## Ca2WO5 (C2, No. 5), substitutional silver on the calcium site, substitution level 1/8
r2SCAN results
net spin moment of the cell: 1 μB
largest spin moment on one atom: 0.419 μB

## CoCu2Al8 (C2/m, No. 12)
PBEsol results
formation energy: -0.17 eV/atom

## Nb2MoNi (P4/mmm, No. 123), substitutional titanium on the niobium site, substitution level 1/16
r2SCAN results
remark: doubtful: the result may have an error that comes from the set-up or the analysis
substitution energy: -0.65 eV

## delafossite CuAlO2 (R-3m, No. 166)
PBEsol+DMFT results
largest lasting moment of a d shell in the paramagnet: 0.009 μB
largest instantaneous moment of a d shell: 0.365 μB

## PtPd4InGe (P4/mmm, No. 123), neutral indium antisite on the palladium site, relative to the pure elements, supercell of 28 atoms
r2SCAN results
formation energy: 0.21 eV

## TiAg2Al (P4/mmm, No. 123), (110) surface plane, thickness t = 6.3 Å
r2SCAN results
work function: 4.28 eV

## CoSb2F12 (P-1, No. 2), freestanding sheet, number of layers: 1
r2SCAN results
net magnetic moment: 0.20 μB/atom

## K2Li3Br5 (C2/m, No. 12), neutral vacant bromine site (site 3 of 3), relative to the pure elements, supercell of 30 atoms
r2SCAN results
remark: doubtful: it includes the strain energy of another functional's geometry
formation energy: 4.71 eV

## paramontroseite VO2
TM results
density of states within about 0.4 eV of the Fermi level: 0.452 states/eV per atom
spin polarisation near the Fermi level: 98.22 %
largest spin moment on one atom: 1.043 μB

## ScGe2 (Cmcm, No. 63), (100) surface plane, thickness t = 7.7 Å
HSE06 results
remark: doubtful: it includes the strain energy of another functional's geometry
surface energy: 1.43 J/m2

## Hg2SiS4 (I-4, No. 82), substitutional aluminum on the mercury site (site 2 of 2), substitution level 1/10
PET-OMAD-S (machine-learned potential) results
substitution energy: -1.91 eV

## VRh2Ga (I4/mmm), Ag substituting for Rh, 1 in 16
MACE-MPA-0 (machine-learned potential) results
substitution energy: 1.82 eV